Calculations on the reaction BH3(g) → BH2* + H* (dissociative adsorption) at two neighbouring top atoms (bare Si and bare Si) on otherwise H-passivated 4H-SiC(0001) (0.98 nm² slab cell) with r2SCAN+rVV10 (remark: this method missed its lab check on barriers; a spin crossing wasn't calculated; no saddle was found) yield an activation barrier (from the start of the path) of 0.00 eV.
With B3LYP-D4/C-PCM, we obtain for the H3PO4-induced splitting of the Si–N bond in a water-solvated silicon nitride cluster (Si(NHSiH3)3-NH2) (with 3 extra explicit water molecules and 1 M etchant, via an associative route) (remark: this method missed its lab check; ωB97M-V's Si-N barriers are far below those from measured etch rates) a Gibbs energy rise at 25 °C (between the two points that set ωB97M-V's barrier) of 12.8 kJ/mol.
With r²SCAN, we obtain for wurtzite-structure AlN containing 16.7 at.% zinc and 16.7 at.% titanium relative to total cations ((0001) film, equibiaxial strain -1%, one SQS realization, cell contents Al32Zn8Ti8N48) (remark: not checked against measurements) a static permittivity perpendicular to c (at fixed strain) of 9.78 and a static permittivity along c (at fixed strain) of 11.90.
Calculations on the reaction SiH2Cl2* → SiH2Cl* + Cl* on Si-terminated CoSi2(111) precovered with 6.3 CH2CHCH2 per nm² (simulation cell of 1.12 nm² in the surface plane) with harmonic transition-state theory on r2SCAN+rVV10//rev-vdW-DF2 (remark: the same calculation in rev-vdW-DF2 missed its lab check on clean surfaces' barriers; the layer rearranges into a higher form than its reference, and a lower one may exist; the search may have missed a lower arrangement of the layer; only an estimate, as no saddle converged) yield a log10 of the reaction probability per collision from the gas (300 °C, if the layer doesn't block it) of -66.9.
With r2SCAN-D4//ωB97X-D3(BJ), we obtain for the gas-phase dissociation MoI2 → MoI + I (remark: not checked against measurements) a bond dissociation energy at 0 K of 2.62 eV.
With r2SCAN+rVV10 with HSE06 band edges, we obtain for chlorine on the selenium site in GeAsSe [Pnna] (remark: a charge may not be stable; this method missed its lab check) a transition level above valence band (+1/0) of 1.44 eV, a transition level below conduction band (+1/0) of 0.83 eV, a transition level above valence band (0/-1) of 1.52 eV and a transition level below conduction band (0/-1) of 0.75 eV.
With ωB97M-V//PBE0-D3(BJ), we obtain for the gas-phase reaction [BMe3]2 → 2 BMe3 (remark: not checked against measurements; the dimer is a loose pair) a dissociation enthalpy at 298 K of 7.2 kJ/mol, a Gibbs energy of reaction at 298 K and 1 bar of -33 kJ/mol, a Gibbs energy of reaction at 500 K and 1 bar of -64 kJ/mol and a Gibbs energy of reaction at 700 K and 1 bar of -96 kJ/mol.
With r2SCAN with semicore states, we obtain for an O atom (bonded to 3 In and 1 Zn at 1.96 to 2.27 Å) in reduced-density amorphous InGaZnO4 (ρ = 4.75 g cm⁻³) (non-defective cell, melt-quench realization 8) (remark: such values missed their lab check; a learned potential made the glass) a quadrupole coupling C_Q of ¹⁷O of 2.53 MHz.
Calculations on a C atom (bonded to 3 H and Si, and to Ta of the surface; one of 2 alike) of intact adsorbed SiMe3(NHSiMe3) on clean c-TaN(100) with a distorted structure (0.65 nm⁻² coverage) with PBEsol ΔSCF on r2SCAN+rVV10 geometries (remark: its lab check passed, but had no case like this; the thin slab distorts; the surface is metastable, as it has a lower form; the slab is probably too thin, so it may be 0.4 eV off; at best metastable, as a reacted form is lower; the hole is probably overscreened in this small cell) yield a core-level C 1s binding energy (from the Fermi level, calibrated to one measured line) of 285.30 eV.
With optB88-vdW on rev-vdW-DF2 geometries, we obtain for an ordered monolayer of the phosphonic acid C12H27O3P (R-PO(OH)2 → RPO3H* + H*, R = dodecyl, H* on a surface anion) on bare wurtzite ZnO(10-10) (2.98 molecules per nm², 1 per cell) (remark: not checked against measurements; protons moved, so the layer isn't quite the equation's product) a reaction energy per molecule (from the uncoated surface and the gas, negative if favourable) of -4.45 eV.
With ωB97M(2)//PBE0-D3(BJ), we obtain for the gas-phase reaction ZnH(NEt2) → Zn + HNEt2 (remark: not checked against measurements) an activation enthalpy at 298 K (one step) of 267.7 kJ/mol.
With r²SCAN, we obtain for interstitial Cl in Ru2Al3 [I4/mmm] (most stable site, Cl next to 2 Al and 4 Ru, Cl taken from Cl2 gas) (remark: not checked against measurements) a solution energy (without zero-point energy) of 4.22 eV and a solution energy (with zero-point energy) of 4.27 eV.
With transition-state theory on optB88-vdW//r2SCAN+rVV10, we obtain for the reaction Ru(tmm)(CO)3 → Ru(tmm)(CO)2* + CO (Ru(tmm)(CO)3 = tricarbonyl(trimethylenemethane)ruthenium) at a full inhibitor layer of acetic acid (bound by AcOH + OH* → C2H3O2* + H2O; 4.1 per nm²) on amorphous MoO3 with 4.1 OH per nm² (a model of molybdenum's native oxide) (1.46 nm² cell, gas at 10 Pa) (remark: not checked against measurements; from a constrained structure, not a true saddle; one patch of a glass that a learned potential made; the reference layer relaxed to a lower form; with estimated vibrations) a log10 of the reaction probability per collision (250 °C) of -14.0.
Calculations on the intermediate in the aqueous oxidation of the Si-C bond of Si(OSiH3)3-CH3 (a cluster model of a low-k organosilicate) by H2O2 (3 further explicit waters, etchant at 1 mol/L, multistep oxidation; at this point: adduct) with ωB97M-V/SMD//B3LYP-D4 yield a Si-C Wiberg bond order (bond to the leaving group) of 0.78, an intrinsic atomic orbital charge on the central Si of 1.75 e and an intrinsic atomic orbital charge on the leaving C of -0.90 e.
Calculations on the reaction Pt(CH3)2(CO)2(g) → Pt(s) + 2 CO(g) + 2 CH3(g) with rev-vdW-DF2 (remark: this method missed its lab check, putting depositions too far uphill) yield an electronic reaction energy of 4.14 eV, a reaction free energy with each gas at 1 bar (200 °C) of 1.83 eV, a reaction free energy with each gas at 1 bar (300 °C) of 1.42 eV and a reaction free energy with each gas at 1 bar (400 °C) of 1.01 eV.
With r2SCAN+rVV10 with PBEsol's Born charges and ε∞, we obtain for rutile-structured TiO2 with 1 magnesium substituted for titanium and 1 missing oxygen atom per 8 formula units (most stable configuration found, (001)-oriented film, 0% in-plane biaxial strain, Cm symmetry, axes of the ideal rutile cell, a ≤ b, monodomain, fixed strain, 0 K) (remark: this method missed its lab check; r2SCAN+rVV10 missed a lab check of how strain shifts anatase's soft mode; undoped rutile TiO2 comes out much too soft) a polarization induced by 1 MV/cm (normal to the film, in the softer sense) of 8.43 μC/cm² and an energy density stored at 1 MV/cm (normal to the film, in the softer sense) of 4.12 J/cm³.